Computed values

DFT (LDA) run on SrPdSb (P6₃/mmc), Pb-for-Sb substitution (Pb_Sb), 1 in 8 finished: density of states within about 0.4 eV of the Fermi level = 0.683 states/eV per atom
DFT (r2SCAN) run on high-pressure clinoenstatite (MgSiO3) (C2/c), In substituting for Mg (site 1 of 2), 1 in 12 finished: lattice constant a = 9.489 Å, lattice constant b = 8.959 Å, lattice constant c = 5.030 Å, mean distance from the doped site to its 6 nearest neighbours = 2.296 Å, change in volume per atom = 3.293 %
hybrid DFT (HSE06) run on RbKMnF₆ (F4̄3m) finished: formation energy = -2.8 eV per atom
vdW-DF-cx run on MoPtNi₂ (I4/mmm), neutral Mo vacancy (V_Mo), 32-atom cell finished: density of states within about 0.4 eV of the Fermi level = 0.891 states/eV per atom
DFT (r2SCAN) run on MgCd₂ZnS₄ (R3m), neutral Cd vacancy (V_Cd) (site 1 of 2), 32-atom cell, from the pure elements finished: formation energy = 4.5 eV
SevenNet-l3i5 (machine-learned potential) run on CoPtO₃ (Cmmm) finished: volume = 11 Å³ per atom
hybrid DFT (HSE06) run on (100) Ag₃Cu surface (P4/nmm), 8.5 Å film finished: work function = 4.1 eV
rVV10 run on CuMnBr6 (C2/m), Ag substituting for Cu, 1 in 4 (remark: doubtful: the cells may differ in a second way, such as a distortion that only some of them made, so their differences needn't come from the stated change) finished: density of states within about 0.4 eV of the Fermi level = 0.624 states/eV per atom, spin polarisation near the Fermi level = 11.30 %
MACE-MPA-0 (machine-learned potential) run on (0001) Pt₃Te₈ surface (R3̄), 3.6 Å film finished: surface energy = 0.3 J/m²
SCAN run on Be₂AlGaSi₂N₆ (P1) (remark: doubtful: it includes the strain energy of another functional's geometry) finished: energy of mixing from BeAlSiN3 and BeGaSiN3 in the Cc structure = 1.404 meV/atom
DFT (r2SCAN) run on (101) Gd₂CoAl₄Ge₂ surface (I4/mmm), 8.0 Å film finished: work function = 3.9 eV
DFT (r2SCAN) run on Sc₆MnGa₅ (Immm), Lu-for-Sc substitution (Lu_Sc) (next to 6 Ga, 2 Mn and 6 Sc), 1 in 12 finished: density of states within about 0.4 eV of the Fermi level = 0.369 states/eV per atom
N12 run on Hf₂Se₃Te (Pm), neutral Te vacancy (V_Te), 24-atom cell, from the pure elements (remark: doubtful: it includes the strain energy of another functional's geometry) finished: formation energy = 2.0 eV
MACE-MPA-0 (machine-learned potential) run on (110) LaSc₂Al₃ surface (P4/mmm), 9.8 Å film finished: surface energy = 1.0 J/m²
DFT (r2SCAN) run on Ti₃Se (Pm3̄n) finished: density of states within about 0.4 eV of the Fermi level = 1.235 states/eV per atom
r2SCAN+rVV10 run on ZrSnPtSe₆ (Cm) finished: electron effective mass = 0.74 electron masses
HSE06+D3(BJ) run on Zr₃TiSeTe₇ (P3m1), Bi-for-Te substitution (Bi_Te) (site 6 of 7), 1 in 21 finished: substitution energy = 1.6 eV
HISS run on CoCu6Al (R-3m), (11-20) surface, 4.0 Å film finished: density of states within about 0.2 eV of the Fermi level = 0.295 states/eV per atom, spin polarisation near the Fermi level = -10.49 %, largest spin moment on one atom = 1.912 μB
DFT (r2SCAN) run on Sn₂Ge₈Se₅STe₄ (Amm2) finished: electron effective mass = 0.19 electron masses
DFT (r2SCAN) run on MgCd₄S₃Se₂ (Cm), Hg-for-Cd substitution (Hg_Cd) (site 4 of 4), 1 in 16 finished: theoretical widest gap near the Fermi level = 1.525 eV, theoretical gap between filled and empty levels = 1.525 eV
DFT (LDA) run on 1T-PtS₂, Re-for-Pt substitution (Re_Pt), 1 in 9 finished: net spin moment of the cell = 3 μB, largest spin moment on one atom = 1.669 μB
DFT (r2SCAN) run on Ti2Ta (P6/mmm), (10-11) surface, 6.8 Å film (remark: doubtful: the cells may differ in a second way, such as a distortion that only some of them made, so their differences needn't come from the stated change) finished: surface energy = 2.3 J/m²
hybrid DFT (HSE06) run on Cu₂Al₅, (101)-oriented slab, about 8 Å thick, with Ni for the outermost Cu finished: density of states within about 0.2 eV of the Fermi level = 0.327 states/eV per atom
HSE12 run on Li, (0001)-oriented slab, about 15 Å thick, with Mg for the outermost Li finished: density of states within about 0.2 eV of the Fermi level = 0.405 states/eV per atom
DFT (r2SCAN) run on (010) Ti₂V₂C₃ surface (C2/m), 4.5 Å film finished: density of states within about 0.2 eV of the Fermi level = 0.627 states/eV per atom
DFT (r2SCAN) run on HgZn3SeTe3 (R3m) finished: theoretical gap between filled and empty levels = 0.034 eV
DFT (LDA) run on (001) Ni₈Al surface (I4/mmm), 3.5 Å film finished: magnetic moment = 0.4 μB per atom
HSEsol run on (100) LuVO₃ surface (Pnma), 5.5 Å film (remark: doubtful: the result may have an error that comes from the set-up or the analysis) finished: largest spin moment on one atom = 1.550 μB
vdW-DF3-opt2 run on (010) Sc₂Ru₃Al surface (Cmmm), 13.1 Å film finished: theoretical band gap = 0.0 eV
DFT (r2SCAN) run on ZrNi5As (P4/mmm), neutral As vacancy, 28-atom cell, from the pure elements finished: formation energy = 2.3 eV
SevenNet-l3i5 (machine-learned potential) run on InGaAsSb (P3m1), Zn-for-Ga substitution (Zn_Ga), 1 in 9 finished: substitution energy = 0.0 eV
TM run on ScIn₂AlO₆ (C2/m), As-for-O substitution (As_O) (3-fold site), 1 in 24 finished: net spin moment of the cell = 1 μB, largest spin moment on one atom = 0.283 μB